DFT results

[r2SCAN meta-GGA] orthorhombic Fr4AuCl3 (#65), neutral interstitial Au, calculated in a cell of 32 atoms: largest host-atom relaxation distance = 0.530 Å
[r2SCAN meta-GGA] LaCu2O4 (I41/a), neutral He interstitial, 28-atom cell: largest host-atom relaxation distance = 0.170 Å
[DFT (PBEsol)] rhombohedral Ti2V2CrC5 (#160), neutral Ti-on-vanadium antisite (site 2 of 2), calculated in a cell of 40 atoms (remark: doubtful: the cells may differ in a second way, such as a distortion that only some of them made, so their differences needn't come from the stated change): largest host-atom relaxation distance = 0.133 Å
[r2SCAN meta-GGA] orthorhombic La3IrAu (#63), neutral H interstitial defect, calculated in a cell of 30 atoms: largest host-atom relaxation distance = 0.122 Å
[r2SCAN meta-GGA] monoclinic In3Al2NP4 (#8), neutral interstitial Al, calculated in a cell of 30 atoms: largest host-atom relaxation distance = 2.142 Å
[r2SCAN meta-GGA] Ca3Pt2Ge3 (P21/m), neutral Ge vacancy (9-fold site), 32-atom cell: largest host-atom relaxation distance = 0.344 Å
[r2SCAN meta-GGA] monoclinic CdHg5STe5 (#8), neutral interstitial Cd, calculated in a cell of 36 atoms (remark: doubtful: a label or description may not fit the structure that was computed): largest host-atom relaxation distance = 3.057 Å
[r2SCAN+D3(BJ)] hexagonal NbMoS2Se2 (#187), neutral vacancy on the Se sublattice, calculated in a cell of 24 atoms (remark: doubtful: the cells may differ in a second way, such as a distortion that only some of them made, so their differences needn't come from the stated change): largest host-atom relaxation distance = 0.057 Å
[r2SCAN meta-GGA] hexagonal ZrTa2AlC2 (#194), neutral O interstitial defect, calculated in a cell of 48 atoms: largest host-atom relaxation distance = 0.107 Å
[r2SCAN meta-GGA] monoclinic CrPO4F (#15), neutral interstitial P, calculated in a cell of 28 atoms: largest host-atom relaxation distance = 2.967 Å
[r2SCAN meta-GGA] orthorhombic CdZn2SeTe2 (#21), neutral Li interstitial defect, calculated in a cell of 24 atoms: largest host-atom relaxation distance = 1.315 Å
[r2SCAN meta-GGA] hexagonal Mg3Ir2RhIn3 (#189), neutral B interstitial defect, calculated in a cell of 27 atoms: largest host-atom relaxation distance = 0.338 Å